Calculated properties

crystalline SiGe (F-43m) containing 6.25 Mn_Si impurities per hundred Si sites (1.5×10²¹ cm⁻³), ordered alloy, periodic array of neutral dopants, at the undoped r2SCAN lattice, no spin-orbit coupling | HSE06 on r2SCAN geometries (remark: not checked against measurements; its carriers are neither clearly free nor bound; the valence band edge is ill-defined) | first moment of the lowest minority-spin Mn d conduction-band level above the VBM 2.19 eV | onset of the lowest minority-spin Mn d-derived states in the conduction band above the VBM 2.05 eV | upper edge of the lowest minority-spin Mn d band in the conduction band, above the VBM 2.32 eV | filling of the lowest minority-spin Mn d level in the conduction band 0.0 % | Mn weight of the lowest minority-spin Mn d level in the conduction band 50 %